Calculated properties

r2SCAN+rVV10 predicts that NaPSn (space group P3m1) has a hole eff. mass (ab plane) of 3.7 m0 and a hole effective mass along [001] of 0.19 m0.

DFT (r2SCAN) gives SrZnSn (space group P63/mmc) a CIE L* of 78, a CIELAB a* of -1, a color parameter b* of 15 and a C* of 15.

r2SCAN+rVV10 predicts that C₆H₈FNO₂ (space group P2₁2₁2₁) has a convex hull distance ΔE_hull of 364 meV/atom, a cohesion energy of 4.55 eV per atom and a density ρ of 1.72 g/cm³.

r2SCAN+rVV10 predicts that PdIrSe4 (space group P2/m) has a ρλ product along the least favorable axis of 38.9 ×10⁻¹⁶ Ω m².

DFT (r2SCAN) gives TiV2W (space group Fm-3m) a modulus of rigidity of 64.1 GPa, an E of 170 GPa, a Poisson's ratio of 0.33, a density ρ of 9.23 g/cm³, a bulk modulus of 162 GPa and an A^U of 0.10.

DFT (r2SCAN) gives CaPtAl5 (space group P4/mmm) a CIE L* of 83, a CIELAB a* of -2, a color parameter b* of 8 and a C* of 8.

DFT (r2SCAN) gives Sr4Pd2Au (space group Cm) a modulus of rigidity of 16.1 GPa, an E of 41.5 GPa, a Poisson's ratio of 0.29, a density ρ of 5.66 g/cm³, a bulk modulus of 32.8 GPa and an A^U of 0.39.

DFT (r2SCAN) predicts that Pd₄Si₃SnSr₂ (space group P4̄m2) has a DOS at the Fermi level of 0.44 per eV per atom.

r2SCAN+U gives Cu3Mo4O12 (space group R-3) a hole eff. mass (ab plane) of 1.8 m0 and a hole effective mass along [001] of 0.32 m0.

DFT (r2SCAN) gives Sr2ZnIn8 (space group P4/mmm) a bulk elastic modulus of 39 GPa.

DFT (r2SCAN) gives AgAuO₂ (space group Pmmm) a theoretical E_g of 0.00 eV.

DFT (r2SCAN) gives BaCuPdSb₂ (space group P4/nmm) an absorptive part of the interband relative permittivity at 3 eV of 12 and an absorptive part of the interband relative permittivity at 5 eV of 7.8.